Calculations on rhombohedral KNdS2 [R-3m, #166] with r²SCAN+rVV10 and r²SCAN yield an electron Fröhlich coupling constant of 2.03, a polaron binding energy for electrons of 74 meV, an electron polaron effective mass of 0.85 m_e, an αh of 2.43, a hole-polaron binding energy Eb of 88 meV and a m_pol (holes) of 1.4 m_e. With r²SCAN+rVV10 and r²SCAN, we obtain for trigonal Ca3Mg2Cu2Sb4 [P-3m1, #164] an electron Fröhlich coupling constant of 0.547, a polaron binding energy for electrons of 13 meV, an electron polaron effective mass of 0.39 m_e, an αh of 0.381, a hole-polaron binding energy Eb of 8.8 meV and a m_pol (holes) of 0.22 m_e. Calculations on Ru2Ge3 [Pbcn] with DFT (r2SCAN) yield an electron Fröhlich coupling constant of 1.15, a polaron binding energy for electrons of 29 meV, an electron polaron effective mass of 2.6 m_e, an αh of 0.361, a hole-polaron binding energy Eb of 9.1 meV and a m_pol (holes) of 0.26 m_e. Calculations on MgP4O11 [P21/c] with DFT (r2SCAN) yield an electron Fröhlich coupling constant of 2.09, a polaron binding energy for electrons of 185 meV, an electron polaron effective mass of 0.84 m_e, an αh of 9.55 and an effective longitudinal optical phonon frequency of 87 meV.